[HISS] CaAg2S2 (calcium silver sulfide) in No. 164, (11-20) facet, 8.3 Å thick layer: computed direct band gap = 2.376 eV
[HSE] Cd3ZnTe4 (cadmium zinc telluride) in No. 26, (110) facet, 8.6 Å thick layer: computed direct band gap = 2.305 eV
[rev-vdW-DF2] (001) SnZnGe2O6 surface in No. 15, 10.6 Å thick layer: computed direct band gap = 2.564 eV
[HSE] (010) Ga3NAsSb surface in No. 8, 5.7 Å thick layer: computed direct band gap = 1.362 eV
[r²SCAN] YCuSTe in No. 14: computed direct band gap = 0.715 eV
[r²SCAN+D3(BJ)-ATM] Rb2CdF2Cl2 in No. 139: computed direct band gap = 4.728 eV
[HSE] BaSrCl4 (barium strontium chloride) in No. 166: computed direct band gap = 6.801 eV
[HSE] Y2Sc2AlN5 (yttrium scandium aluminum nitride) in No. 12, (100) facet, 18.8 Å thick layer: computed direct band gap = 0.549 eV
[HSE] YLuS3 in Cmcm, (110) surface, 3.6 Å film: computed direct band gap = 1.855 eV
[HSE12s] (001) Ra2GeO4 surface in No. 139, 13.3 Å thick layer: computed direct band gap = 3.220 eV
[HSE] (11-20) Pb4SSe2Te surface in No. 160, 10.8 Å thick layer: computed direct band gap = 1.353 eV
[PBEsol+D3] (11-20) wurtzite cadmium oxide surface, 5.4 Å thick layer: computed direct band gap = 0.948 eV; vs measured: bulk CdO (rocksalt, Fm-3m): smallest direct gap 2.35 eV (direct optical gap)